Computed values

Compound, Case, Functional, Remark, Result
the aqueous cleavage of the Si-N bond of Si(CH3)(NH2)2-NHSiH3 (a cluster model of SiCN) by OH⁻ with N(CH3)4⁺, "3 further explicit waters, etchant at 1 mol/L, its parts already together, associative path", LC-ωPBE-D3(BJ)/SMD//B3LYP-D4, this method missed its lab check, "ΔG of the reactant complex vs. separated reactants (25 °C) 24.0 kJ mol⁻¹; ΔG of TS1 for Si-O bond formation at 25 °C with respect to the separate reactants 74.1 kJ mol⁻¹; G(adduct intermediate) − G(separated reactants) at 25 °C 50.7 kJ mol⁻¹; ΔG_TS2 (Si-N breaking + H transfer, T = 25 °C, relative to the free reactants) 69.9 kJ mol⁻¹; relative Gibbs energy of the post-reaction complex (25 °C, separated reactants as zero) -14.0 kJ mol⁻¹"
"F⁻ attack cleaving the Si-O bond of Si(CH2CH2CF3)(CH3)2-OSiH3, a cluster model of a silylated oxide or low-k film, in water", "3 further explicit waters, etchant at 1 mol/L, associative path", PBE0-D3(BJ)/SMD//B3LYP-D4, this method missed its lab check, "ΔG of the reactant complex vs. separated reactants (25 °C) 38.7 kJ mol⁻¹; ΔG of TS1 for Si-F bond formation at 25 °C with respect to the separate reactants 96.3 kJ mol⁻¹; G(adduct intermediate) − G(separated reactants) at 25 °C 88.3 kJ mol⁻¹; Gibbs free energy change ΔG on going from the separated reactants to the second TS (Si–O scission) at 25 °C 89.6 kJ mol⁻¹; relative Gibbs energy of the post-reaction complex (25 °C, separated reactants as zero) 58.0 kJ mol⁻¹"
the aqueous oxidation of the Si-Si bond of Si(SiH3)3-SiH3 (a cluster model of silicon) by peracetic acid with HF, "3 further explicit waters, etchant at 1 mol/L, its parts already together, multistep oxidation", LC-ωPBE-D3(BJ)/SMD//B3LYP-D4, this method missed its lab check, "ΔG of the reactant complex vs. separated reactants (25 °C) 20.0 kJ mol⁻¹; Gibbs free energy of the first transition state (Si-O bond formation and H transfer) relative to the separated reactants at 25 °C 115.0 kJ mol⁻¹; free energy of the intermediate before bond cleavage with respect to the isolated reactants at 25 °C 100.7 kJ mol⁻¹; G(TS2) − G(separated reactants) for Si–O bond making, Si–Si and O–O bond breaking and H transfer at 25 °C 127.0 kJ mol⁻¹; relative Gibbs energy of the post-reaction complex (25 °C, separated reactants as zero) -442.6 kJ mol⁻¹"
"Si(CH3)(OH)2–OSiH3 + HF2⁻(aq) (Si–O cleavage, low-k SiCOH cluster model)", "4 further explicit waters, etchant at 1 mol/L, associative path", LC-ωPBE-D3(BJ)/SMD//B3LYP-D4, this method missed its lab check, "ΔG of the reactant complex vs. separated reactants (25 °C) 12.9 kJ mol⁻¹; ΔG of TS1 for Si-F bond formation at 25 °C with respect to the separate reactants 55.2 kJ mol⁻¹; G(adduct intermediate) − G(separated reactants) at 25 °C 53.6 kJ mol⁻¹; ΔG_TS2 (Si-O breaking + H transfer, T = 25 °C, relative to the free reactants) 60.1 kJ mol⁻¹; relative Gibbs energy of the post-reaction complex (25 °C, separated reactants as zero) 23.8 kJ mol⁻¹"
"aqueous Si(OSiH3)2(OH)-OH + H2F3⁻ reaction (Si–O cleavage, SiO2 cluster model)", "3 further explicit waters, etchant at 1 mol/L, associative path", PBE0-D3(BJ)/SMD//B3LYP-D4, this method missed its lab check, "ΔG of the reactant complex vs. separated reactants (25 °C) 10.5 kJ mol⁻¹; Gibbs free energy of the first transition state (Si-F bond formation and H transfer) relative to the separated reactants at 25 °C 56.5 kJ mol⁻¹; G(adduct intermediate) − G(separated reactants) at 25 °C 29.4 kJ mol⁻¹; Gibbs free energy change ΔG on going from the separated reactants to the second TS (Si–O scission) at 25 °C 37.8 kJ mol⁻¹; relative Gibbs energy of the post-reaction complex (25 °C, separated reactants as zero) 8.7 kJ mol⁻¹"
Si-H bond scission in Si(OSiH3)(SiH3)2-H by OH⁻ with N(CH3)4⁺ in aqueous solution (model of silicon's native oxide), "3 further explicit waters, etchant at 1 mol/L, its parts already together, associative path", r2SCAN-D4/SMD//B3LYP-D4, this method missed its lab check, "ΔG of the reactant complex vs. separated reactants (25 °C) 27.9 kJ mol⁻¹; Gibbs free energy of the first transition state (Si-O bond formation and H transfer) relative to the separated reactants at 25 °C 27.1 kJ mol⁻¹; Gibbs free energy of the first intermediate (adduct) relative to the separated reactants at 25 °C 7.3 kJ mol⁻¹; ΔG(IM2) relative to isolated reactants (bond cleaved, new group on central atom, T = 25 °C) 11.0 kJ mol⁻¹; relative Gibbs energy of the post-reaction complex (25 °C, separated reactants as zero) -94.2 kJ mol⁻¹"
ethylenediamine-assisted hydrolysis of the Si–C bond in the low-k organosilicate cluster model Si(OH)2F–CH3 in aqueous solution, "3 further explicit waters, etchant at 1 mol/L, associative path", r2SCAN-D4/SMD//B3LYP-D4, this method missed its lab check, "ΔG of the reactant complex vs. separated reactants (25 °C) -7.1 kJ mol⁻¹; G_rel of the 1st TS (Si–O formation with 2-fold H transfer, 25 °C, separated reactants as reference) 43.4 kJ mol⁻¹; G(adduct intermediate) − G(separated reactants) at 25 °C 22.6 kJ mol⁻¹; Gibbs free energy of TS2 (Si–C bond cleavage with 2 H transfers) relative to the separated reactants at 25 °C 114.4 kJ mol⁻¹; relative Gibbs energy of the post-reaction complex (25 °C, separated reactants as zero) -100.8 kJ mol⁻¹"
"aqueous cleavage of the Ga-O bond of Ga(OH)2(H2O)-OZn(OH)(H2O)2 (a cluster model of an oxide of In, Ga, Zn or Sn, such as IGZO or ITO) by H2O2 (keeping its O-O bond)", "3 further explicit waters, etchant at 1 mol/L, a path on which the metal first binds the new group", PBE0-D3(BJ)/SMD//B3LYP-D4, "this method missed its lab check; includes the metal's uptake of water; the metal may hold too few waters; forms with a further bridge, which can be much lower, were left out", "ΔG of the reactant complex vs. separated reactants (25 °C) -13.1 kJ mol⁻¹; Gibbs free energy of the first transition state (Ga-O bond formation and H transfer) relative to the separated reactants at 25 °C 16.3 kJ mol⁻¹; ΔG of the intermediate vs. separated reactants (bond intact, new ligand other than H2O on the metal, 25 °C) 8.3 kJ mol⁻¹; Gibbs free energy change ΔG on going from the separated reactants to the second TS (Ga–O scission) at 25 °C 38.9 kJ mol⁻¹"